First-principles data

Hf₄NbPd₃ in #123 was studied in DFT (r2SCAN), where its bandwidth of hyperbolic dispersion equals 0.00 eV and its mean ε2 over 800–2500 nm (interband only, no Drude term) equals 51.